{"compound": "C12H6N2O2S2", "space_group": "P21/c", "method": "rev-vdW-DF2", "remark": "doubtful", "electron band mass [m_0]": 2.94}